Q: What does HSE06 give for tetragonal MnFe2Al3 in P4/mmm (P = 4 GPa) (remark: doubtful: the run may have ended in a false, metastable or unconverged electronic or spin state)?
A: The max. atomic spin moment ms is 3.779 Bohr magnetons.